monoclinic Na6H4IBr in C2/m, #12 | PET-OMat-S (machine-learned potential) | frequency of the lowest Γ-point optical mode (negative values denote imaginary frequencies) 48.79 cm^-1
rhombohedral PdCo3Si4 in R3, #146 | GGA-PBEsol | C33 364.9 GPa | C44 88.55 GPa | Voigt-Reuss-Hill Poisson ratio ν_VRH 0.316 | polycrystalline longitudinal elastic wave velocity vl 6.945 km/s | polycrystalline transverse sound velocity 3.600 km/s | Debye temperature (elastic) 533.7 K